Computed values

Within harmonic transition-state theory on r²SCAN+rVV10//rev-vdW-DF2, the H elimination step Mo(N(CH3)2)4(ad) → Mo(CH3NCH2)(N(CH3)2)3(ad) + H(ad) on Al-modified Mo(110) (14.3 Al adatoms/nm²) (in-plane cell area 1.75 nm²) (remark: the same calculation in rev-vdW-DF2 missed its lab check on clean surfaces' barriers; the barrier may be too high, as the path starts above the reactants' lowest state; may be too fast, as any rise to the separated fragments isn't counted) is found to have a log10 of the forward rate constant in s⁻¹ at 200 °C of 4.1, a log10 of the forward rate constant in s⁻¹ at 300 °C of 5.6, a log10 of the forward rate constant in s⁻¹ at 400 °C of 6.6 and a reactive sticking coefficient at 300 °C (log10) of -3.0.
the reaction Al(acac)(CH3)2* → Al(acac)(CH3)* + CH3* on Al/Cu-terminated η2-CuAl(001) (axes b < c < a) (acac: acetylacetonate) was studied in harmonic transition-state theory on rev-vdW-DF2 (remark: this method missed its lab check on barriers), where its log10 of the forward rate constant in s⁻¹ at 200 °C equals 8.6, its log10 of the forward rate constant in s⁻¹ at 300 °C equals 9.2, its log10 of the forward rate constant in s⁻¹ at 400 °C equals 9.7, its base-10 logarithm of the per-site reverse rate constant in s⁻¹ at 300 °C and unit coverages equals 4.0 and its reactive sticking coefficient at 300 °C (log10) equals 0.0.